First-principles data

PET-OMat-S (machine-learned potential) predicts that Al₃P₂As [Imm2, No. 44] has a G_Hill of 44.05 GPa, a Hill-averaged Young's modulus of 111.0 GPa, a VRH Poisson's ratio of 0.260, an empirical Vickers hardness estimate of 6.651 GPa, a v_L (polycrystal) of 6.993 km s⁻¹ and a polycrystalline shear wave velocity of 3.983 km s⁻¹.